Compound, Case, Functional, Remark, Orders of magnitude by which uptake on Ru(0001) is faster than on SiOCH at 150 °C
"adsorbate-free Ru(0001) against model SiOCH (methylated a-SiO₂, 2.8 Si-bound CH₃ and 1.4 OH per square nanometre)", "initial uptake of tricarbonyl(trimethylenemethane)ruthenium after the inhibitor acetylacetone (enol) (100 Pa; a full layer wherever it stays), under 10 Pa of precursor", transition-state theory on optB88-vdW//r2SCAN+rVV10 (no better than guessing on published processes), "r2SCAN+rVV10 missed its lab check on sticking probabilities; first steps on ideal surfaces, not a film's selectivity; one patch of a glass that a learned potential made; the slab may have a lower form; this approach missed its lab check on selectivity; uptake on Ru(0001) is rough; uptake on SiOCH may be too low", -1.0